1. second intermediate species formed when an aqueous HF$_{2}$⁻ ion breaks the silicon–germanium bond of the SiGe model compound Si(OH)$_{2}$F-GeH$_{3}$, 3 further explicit waters, etchant at 1 mol/L, associative path; at this point: with the bond broken and a new group on the center: ωB97M-V/SMD//B3LYP-D4 IAO atomic charge at the Si centre 2.05 e, intrinsic atomic orbital (IAO) charge of the departing germanium -0.32 e
2. second intermediate in the aqueous cleavage of the Si-Si bond of Si(SiH3)F2-SiH3 (a cluster model of silicon) by water, 6 further explicit waters, in pure water, associative path; at this point: with the bond broken and a new group on the center: ωB97M-V/SMD//B3LYP-D4 IAO atomic charge at the Si centre 1.62 e, intrinsic atomic orbital (IAO) charge of the departing silicon -0.22 e, Si–O Wiberg index for the newly created bond 0.81
3. the second intermediate in the aqueous cleavage of the Si-Si bond of SiF3-SiF3 (a cluster model of silicon) by HF, 3 further explicit waters, etchant at 1 mol/L, associative path; at this point: with the bond broken and a new group on the center: ωB97M-V/SMD//B3LYP-D4 IAO atomic charge at the Si centre 2.17 e, intrinsic atomic orbital (IAO) charge of the departing silicon 1.13 e
4. the second intermediate in the aqueous cleavage of the Si-Si bond of Si(SiH3)(OH)2-SiH3 (a cluster model of silicon) by HF2⁻, 6 further explicit waters, etchant at 1 mol/L, associative path; at this point: with the bond broken and a new group on the center: ωB97M-V/SMD//B3LYP-D4 IAO atomic charge at the Si centre 1.58 e, intrinsic atomic orbital (IAO) charge of the departing silicon -0.23 e, Si–F Wiberg index for the newly created bond 0.60
5. third transition state in the aqueous cleavage of the Si-As bond of SiH2(OH)-AsH2 (a cluster model of arsenic-doped silicon) by F⁻ with NH4⁺, 3 further explicit waters, etchant at 1 mol/L, its parts already together, associative path; at this point: H transfer: ωB97M-V/SMD//B3LYP-D4 IAO atomic charge at the Si centre 1.43 e, intrinsic atomic orbital (IAO) charge of the departing arsenic -0.43 e
6. the third transition state in the aqueous cleavage of the Si-Ge bond of Si(OH)2-Ge on an edge of a ten-atom cage cut from silicon and capped with H, as on a (100) face, with Si elsewhere (a cluster model of SiGe) by OH⁻, 3 further explicit waters, etchant at 1 mol/L, associative path; at this point: H transfer: ωB97M-V/SMD//B3LYP-D4 IAO atomic charge at the Si centre 1.57 e, intrinsic atomic orbital (IAO) charge of the departing germanium -0.27 e
7. the second transition state in the aqueous cleavage of the Si-Ge bond of SiH(GeH3)(OH)-GeH3 (a cluster model of SiGe) by acid hydrolysis with H3O⁺, 3 further explicit waters, etchant at 1 mol/L, direct path with no adduct; at this point: 2 H transfers: ωB97M-V/SMD//B3LYP-D4 IAO atomic charge at the Si centre 1.24 e, intrinsic atomic orbital (IAO) charge of the departing germanium -0.17 e
8. third intermediate in the aqueous cleavage of the Si-Si bond of Si(OH)F-Si on an edge of a ten-atom cage cut from silicon and capped with H, as on a (100) face (a cluster model of silicon) by acid hydrolysis with H3O⁺, 3 further explicit waters, etchant at 1 mol/L, associative path; at this point: with the bond broken and a new group on the center: ωB97M-V/SMD//B3LYP-D4 IAO atomic charge at the Si centre 1.61 e, intrinsic atomic orbital (IAO) charge of the departing silicon -0.38 e
9. the third transition state in the aqueous cleavage of the Si-Si bond of SiH(SiH3)(OH)-SiH3 (a cluster model of silicon) by water (helped by NH3), 3 further explicit waters, etchant at 1 mol/L, associative path; at this point: H transfer: ωB97M-V/SMD//B3LYP-D4 IAO atomic charge at the Si centre 1.19 e, intrinsic atomic orbital (IAO) charge of the departing silicon -0.04 e
10. the second intermediate in the aqueous cleavage of the Si-Si bond of Si(SiH3)(OH)2-SiH3 (a cluster model of silicon) by HF, 6 further explicit waters, etchant at 1 mol/L, associative path; at this point: with the bond broken and a new group on the center: ωB97M-V/SMD//B3LYP-D4 IAO atomic charge at the Si centre 1.58 e, intrinsic atomic orbital (IAO) charge of the departing silicon -0.22 e, Si–F Wiberg index for the newly created bond 0.61
11. third intermediate in the aqueous cleavage of the Si-Ge bond of Si(GeH3)(OH)2-GeH3 (a cluster model of SiGe) by HF with HCl, 3 further explicit waters, etchant at 1 mol/L, its parts already together, associative path; at this point: with the bond broken and a new group on the center: ωB97M-V/SMD//B3LYP-D4 IAO atomic charge at the Si centre 1.60 e, intrinsic atomic orbital (IAO) charge of the departing germanium -0.31 e, Si–F Wiberg index for the newly created bond 0.62
12. second intermediate in the aqueous cleavage of the Si-Si bond of SiH(OSiH3)2-SiH3 (a cluster model of silicon's native oxide) by OH⁻ with N(CH3)4⁺, 3 further explicit waters, etchant at 1 mol/L, its parts already together, associative path; at this point: with the bond broken and a new group on the center: ωB97M-V/SMD//B3LYP-D4 IAO atomic charge at the Si centre 1.68 e, intrinsic atomic orbital (IAO) charge of the departing silicon -0.29 e